Computed values

formula; symmetry; case; functional; remark; result
reaction Ni(acac)2* → Ni(acac)* + acac* on Ni/Si-terminated NiSi(111); -; acac: acetylacetonate; rev-vdW-DF2; "this method puts whole depositions too far uphill; an adsorbed state has a lower form, perhaps behind a barrier"; ΔrE for separately adsorbed species -2.69 eV
initially bare TiN(100), after adsorbing 22.4 F per nm²; -; removal of one surface atom as TiF4(g), 0.71 nm² cell; RPBE//r2SCAN+rVV10; "not checked against measurements; a rebuilt layer, which a real surface needn't reach; an upper bound; the slab may be too thin"; E_removal (easiest site found, any ligands from the surface) 0.93 eV
bixbyite In₂O₃; Ia-3, No. 206; diffusion of the Zn_{In}-V_{In} complex, path: the lowest for long-range travel, charge -4; DFT-PBEsol; "the pair may not be bound; a rival form or path lies close; not checked against measurements"; "activation volume for migration (positive when the barrier increases with pressure) 2.9 Å³; dE_m/dε for in-plane biaxial strain, (001) plane (ε > 0 in tension, min. over orientations) -101 meV/%; strain derivative of the migration barrier for biaxial strain in the (001) plane (tensile positive), maximum over orientations 102 meV/%; lowest (signed) strain coefficient of the migration energy among orientations, under uniaxial tension along [110] -69 meV/%; largest (most positive) strain coefficient of the migration energy among orientations, under uniaxial tension along [110] 75 meV/%"
aqueous cleavage of the Si-N bond of SiF2-NH in the ring SiF2NH(SiH2NH)2 (a cluster model of silicon nitride) by water; -; associative mechanism, in pure water, 3 extra water molecules treated explicitly; LC-ωPBE-D3(BJ)/SMD//B3LYP-D4; "this method missed its lab check; the change with temperature is unreliable; ωB97M-V's Si-N barriers are far below those from measured etch rates"; "log10 of the Eyring rate constant per bond (s⁻¹) in pure water at 80 °C 3.3; log10 of the Eyring rate constant per bond (s⁻¹) in pure water at 160 °C 3.3"
adsorbed Ta(NH₂)I₂ species on the N-terminated (10-11) facet of ε-phase TaN; -; -; optB88-vdW//rev-vdW-DF2; "the same calculation in rev-vdW-DF2 missed its lab check; some starts fell apart, so it may be short-lived"; formation energy referenced to solid Ta and gas-phase HI, NH₃ and H₂ -5.66 eV
Si₂H₆_ads + F_ads → SiH₃SiH₂_ads + HF_ads over PtSi(011) with Si termination (cell axes b < a < c); -; -; harmonic transition-state theory on rev-vdW-DF2; "this method missed its lab check on barriers; only an estimate, as no saddle converged"; "log10(kf/s⁻¹) at 200 °C, per site at unit coverages 0.9; log10(kf/s⁻¹) at 300 °C, per site at unit coverages 2.8; log10(kf/s⁻¹) at 400 °C, per site at unit coverages 4.2; log10 kb (s⁻¹ per site, unit coverages) at 300 °C 9.8"
Zr(NMe2)4 adsorbed on β-Si3N4(0001) with 6.0 NH2 and 6.0 NH per nm²; -; molecular adsorbate, areal density 0.67 nm⁻²; HSE06-D3//r2SCAN+rVV10; not checked against measurements; energy of adsorption, negative when adsorption is favorable -0.98 eV
amorphous InGaZnO_x (In/Ga/Zn molar ratio 10/1/1); -; "In atom (bonded to 5 O; to 6 O without the defect; 2.24 Å from the defect) at an O vacancy holding one H (charge -1; as H on metal; the missing O was bonded to 3 In; nearest metals Ga at 1.6 Å, In at 2.1 Å, In at 2.1 Å, In at 2.2 Å and In at 3.9 Å)"; DFT-r2SCAN; "not checked against measurements; a learned potential made the glass; it may ionize in a larger cell; metals trap two of the electrons, and in HSE06 such forms are almost never as stable as charge +1; without the cell's charged background, about 0.2 eV higher per unit of positive charge; with the core hole its sign may differ"; "initial-state chemical shift of the In 1s binding energy from its mean in the defect-free film 0.12 eV; In 1s binding energy shift without final-state effects, relative to the same atom in the absence of the defect 0.36 eV"
F overlayer of adatoms on Al-terminated Al₃Ta(110); -; in-plane cell area 1.4 nm²; RPBE//rev-vdW-DF2; "not checked against measurements; the surface itself rearranges"; average formation energy per adsorbate at a coverage of 10.8 nm⁻², relative to gas-phase F₂ -4.05 eV
loss of Cl⁻ from ZnCl₂(AsH₃) on gas-phase electron attachment to leave neutral ZnCl(AsH₃); -; -; r2SCAN-D4//ωB97X-D3(BJ); not checked against measurements; reaction threshold energy from thermochemistry at 0 K 0.89 eV
TiSi₂; Fddd, No. 70; Co at the Ti position (Co_{Ti}); RPBE on r2SCAN geometries; not checked against measurements; Co impurity formation energy, referenced to bulk Co and bulk Ti 1.70 eV
amorphous SiO2 with 4.1 OH per nm²; -; reaction O-H* + SiMe2(nBu)(NMe2) → O-SiMe2(nBu)* + HNMe2 (SiMe2(nBu)(NMe2) = butyl(dimethylamino)dimethylsilane), 1.45 nm² cell; HSE06-D3(BJ)//r2SCAN+rVV10; "r2SCAN+rVV10 missed its lab check on barriers; one patch of a glass that a learned potential made; the slab has a lower form"; "surface reaction barrier starting from the adsorbed state 0.63 eV; ETS relative to the separated reactants -0.65 eV"